{"formula": "RuNiSi2(110)", "sg": "P4/mmm, tetragonal", "case": "4.1 Å film", "xc": "DFT (PBEsol)", "work function [eV]": 5.04}
{"formula": "ZnAl2", "sg": "Immm", "case": "(001) surface, 4.2 Å film", "xc": "DFT (PBEsol)", "work function [eV]": 4.33}
{"formula": "IrMoO5(010)", "sg": "Amm2, orthorhombic", "case": "7.9 Å film", "xc": "r2SCAN meta-GGA", "work function [eV]": 5.34}
{"formula": "Au", "case": "(110) film, about 13 Å thick", "xc": "DFT (PBE)", "work function [eV]": 4.96}
{"formula": "hcp K(0001)", "sg": "P6_3/mmc, hexagonal", "case": "7.8 Å film", "observed": "K (Im-3m): work function = 2.2 eV (value at 0 K)", "xc": "PBE+D3(BJ)", "work function [eV]": 2.46}
{"formula": "NiSi", "case": "(100) thin film, about 8 Å thick, with Ge for the outermost Si", "xc": "DFT-LDA", "work function [eV]": 4.96}
{"formula": "Sr2CuO3(001)", "sg": "Immm, orthorhombic", "case": "6.3 Å film", "xc": "optB86b-vdW", "work function [eV]": 2.39}
{"formula": "Cu3Au-type MnNi3(111)", "case": "8.1 Å film", "xc": "DFT (PBEsol)", "work function [eV]": 4.94}
{"formula": "WGeSi", "case": "(010) thin film, about 8 Å thick ({001} on the underlying tetragonal axes), with Ta for the outermost Ge", "xc": "DFT (PBE)", "work function [eV]": 3.52}
{"formula": "beta-Sn3N4(0001)", "sg": "P6_3/m, hexagonal", "case": "8.7 Å film", "xc": "PBE+D3", "work function [eV]": 5.71}
{"formula": "TiS2", "sg": "P-3m1, trigonal", "case": "two-dimensional structure, 2 layers", "xc": "optB88-vdW", "work function [eV]": 5.87}
{"formula": "Ti4NbRu5(101)", "sg": "P4/m, tetragonal", "case": "8.4 Å film", "xc": "r2SCAN+rVV10", "work function [eV]": 3.83}